Simulation summary

## low-density amorphous structure of InGaZnO₄ at 5.53 grams per cubic centimetre, In atom (neighbours O at 2.08, 2.09, 2.12, 2.16 and 2.18 Å; nearest metal Zn at 2.94 Å; 5.31 Å from the defect) at an O vacancy (charge +1; the missing O was bonded to 3 In and 1 Zn; nearest metals In at 1.9 Å, Zn at 2.2 Å, In at 2.5 Å, In at 2.8 Å and In at 2.9 Å)
LAK on r²SCAN geometries results
remark: not checked against measurements; a learned potential made the glass; the isotropic part lacks core polarization; this form is never the stable one in HSE06
isotropic part of the ¹¹⁵In hyperfine tensor: 132 MHz
A_min(¹¹⁵In) (hyperfine principal value of smallest magnitude): 128 MHz
A_mid(¹¹⁵In) (hyperfine principal value of intermediate magnitude): 128 MHz
principal value of A(¹¹⁵In) with the largest magnitude: 139 MHz